{"formula": "t-phase Hf0.5Zr0.5O2 (P42/nmc) doped with 12.5% Nb (cation-site basis) and 6.25% N (anion-site basis)", "case": "stress-free, one quasi-random Hf14Zr14Nb4O60N4 cell", "xc": "r2SCAN+rVV10", "average Bader charge per Nb atom [e]": 2.72, "average Bader charge per Hf atom [e]": 2.73, "average Bader charge per Zr atom [e]": 2.69, "average Bader charge per O atom [e]": -1.34, "average Bader charge per N atom [e]": -1.55}
{"formula": "polar orthorhombic (Pca21) ZrO2 with Ba on 3.12% of the cation sites and Nb on 6.25% of the cation sites", "case": "stress-free, one quasi-random Zr29Nb2BaO64 cell", "xc": "r2SCAN+rVV10", "average Bader charge per Nb atom [e]": 2.88, "average Bader charge per Zr atom [e]": 2.69, "average Bader charge per Ba atom [e]": 1.54, "average Bader charge per O atom [e]": -1.33}
{"formula": "t-phase HfO2 (P42/nmc) doped with 6.25% Nb (cation-site basis) and 3.12% N (anion-site basis)", "case": "stress-free, one quasi-random Hf30Nb2O62N2 cell", "xc": "r2SCAN+rVV10", "average Bader charge per Nb atom [e]": 2.73, "average Bader charge per Hf atom [e]": 2.73, "average Bader charge per O atom [e]": -1.36, "average Bader charge per N atom [e]": -1.57}
{"formula": "Nb/N co-doped HfO2 (antipolar o-phase, Pbca, 3.12% Nb on cation sites, 1.56% N on anion sites)", "case": "stress-free, one quasi-random Hf31NbO63N cell", "xc": "r2SCAN+rVV10", "average Bader charge per Nb atom [e]": 2.70, "average Bader charge per Hf atom [e]": 2.73, "average Bader charge per O atom [e]": -1.36, "average Bader charge per N atom [e]": -1.48}